DFT-r2SCAN predicts that a free-standing 0.8 nm diameter [110] nanowire of RuAl in Pm-3m (16 atoms per repeat, as Al8Ru8, 300 K, current along the wire, by projection on atomic spheres) (remark: magnetic here, unlike the bulk, perhaps spuriously) has a ballistic conductance projected onto the under-coordinated atoms, normalised to the total of 99.0 %.
DFT-r2SCAN predicts that a free-standing 1.17 nm thick (110) film of cubic elemental tantalum in Im3̄m, #229 (5 atomic planes, ordered array of 6.5 O adatoms per nm² on the upper surface, at 300 K, current flow in the [11̄1̄] direction, resolved by projecting onto atom-centered spheres) has a ballistic conductance fraction on the O adatoms of 1.6 %, a relative contribution of atomic layer 1 from the top to the ballistic conductance of 19.1 %, a relative contribution of atomic layer 2 from the top to the ballistic conductance of 17.7 %, a relative contribution of atomic layer 3 from the top to the ballistic conductance of 20.4 %, a relative contribution of atomic layer 4 from the top to the ballistic conductance of 17.9 % and a relative contribution of atomic layer 5 from the top to the ballistic conductance of 23.3 %.
DFT-r2SCAN predicts that a free-standing 1.3 nm thick (100) film of TiSi in Pnma (16 atomic layers, both faces Ti-terminated and cut 0.86 Å above the next Si layer, 300 K, current along [010], by projection on atomic spheres) (remark: very sensitive to the Fermi level) has a layer-resolved ballistic conductance fraction (layer 1 from the top, Ti plane) of 16.9 %, a layer-resolved ballistic conductance fraction (layer 2 from the top, Si plane) of 0.8 %, a layer-resolved ballistic conductance fraction (layer 3 from the top, Si plane) of 0.8 %, a layer-resolved ballistic conductance fraction (layer 4 from the top, Ti plane) of 10.7 %, a layer-resolved ballistic conductance fraction (layer 5 from the top, Ti plane) of 9.4 % and a layer-resolved ballistic conductance fraction (layer 6 from the top, Si plane) of 0.5 %.
DFT-r2SCAN predicts that a free-standing 0.67 nm thick (111) film of cubic iridium in Fm3̄m, #225 (3 atomic planes, ordered array of 7.8 O adatoms per nm² on the upper surface, at 300 K, current flow in the [101̄] direction, resolved by projecting onto atom-centered spheres) (remark: magnetic here, unlike the bulk, perhaps spuriously; functionals differ widely on its moments) has a ballistic conductance fraction on the O adatoms of 2.2 %, a relative contribution of atomic layer 1 from the top to the ballistic conductance of 29.7 %, a relative contribution of atomic layer 2 from the top to the ballistic conductance of 32.5 % and a relative contribution of atomic layer 3 from the top to the ballistic conductance of 35.5 %.
DFT-r2SCAN predicts that a free-standing 1.13 nm thick (110) film of cubic cobalt disilicide in Fm3̄m, #225 (6 monolayers, 300 K, transport along [11̄0], projected onto atomic spheres) has a proportion of the total ballistic conductance G_bal on the Co and Si atoms of plane 1 from the top of 21.8 %, a proportion of the total ballistic conductance G_bal on the Co and Si atoms of plane 2 from the top of 13.4 % and a proportion of the total ballistic conductance G_bal on the Co and Si atoms of plane 3 from the top of 14.8 %.
DFT-r2SCAN predicts that a free-standing 1.77 nm thick (001) film of tetragonal niobium monoarsenide in I4₁md, #109 (12 atomic layers thick, inequivalent surfaces, Nb-terminated top with an ordered O overlayer at a coverage of 8.3 atoms/nm², 300 K, current along the high-conductivity in-plane <100> axis, atomic-sphere projection) has a layer-resolved ballistic conductance fraction (layer 6 from the top, As plane) of 1.0 %, a layer-resolved ballistic conductance fraction (layer 7 from the top, Nb plane) of 7.7 %, a layer-resolved ballistic conductance fraction (layer 8 from the top, As plane) of 1.2 %, a layer-resolved ballistic conductance fraction (layer 9 from the top, Nb plane) of 8.1 %, a layer-resolved ballistic conductance fraction (layer 10 from the top, As plane) of 1.7 % and a layer-resolved ballistic conductance fraction (layer 11 from the top, Nb plane) of 11.2 %.
DFT-r2SCAN gives a free-standing 0.84 nm thick (100) film of orthorhombic platinum monosilicide in Pnma, #62 (12 atomic layers, Si termination top and bottom, bulk-truncated d12(Si–Pt) = 0.96 Å, 300 K, I ∥ [010], site-projected within atomic spheres) a layer-resolved ballistic conductance fraction (layer 1 from the top, Si plane) of 5.1 %, a layer-resolved ballistic conductance fraction (layer 2 from the top, Pt plane) of 13.4 %, a layer-resolved ballistic conductance fraction (layer 3 from the top, Pt plane) of 14.1 %, a layer-resolved ballistic conductance fraction (layer 4 from the top, Si plane) of 4.0 %, a layer-resolved ballistic conductance fraction (layer 5 from the top, Si plane) of 3.4 % and a layer-resolved ballistic conductance fraction (layer 6 from the top, Pt plane) of 10.1 %.
DFT-r2SCAN gives a free-standing 1.12 nm thick (10-10) film of hexagonal dipalladium silicide in P6̄2m, #189 (14 atomic layers, Pd termination top and bottom, bulk-truncated d12(Pd–Si) = 0.34 Å, 300 K, I ∥ [0001], site-projected within atomic spheres) a layer-resolved ballistic conductance fraction (layer 1 from the top, Pd plane) of 8.9 %, a layer-resolved ballistic conductance fraction (layer 2 from the top, Si plane) of 3.4 %, a layer-resolved ballistic conductance fraction (layer 3 from the top, Pd plane) of 7.2 %, a proportion of the total ballistic conductance G_bal on the Pd and Si atoms of plane 4 from the top of 15.2 %, a layer-resolved ballistic conductance fraction (layer 5 from the top, Pd plane) of 5.9 % and a layer-resolved ballistic conductance fraction (layer 6 from the top, Si plane) of 2.9 %.
DFT-r2SCAN gives a free-standing 1.17 nm thick (010) film of orthorhombic nickel monosilicide in Pnma, #62 (7 atomic planes, ordered array of 3.5 N adatoms per nm² on the upper surface, at 300 K, current flow in the [100] direction, resolved by projecting onto atom-centered spheres) a proportion of the total ballistic conductance G_bal on the Ni and Si atoms of plane 6 from the top of 15.1 % and a proportion of the total ballistic conductance G_bal on the Ni and Si atoms of plane 7 from the top of 19.9 %.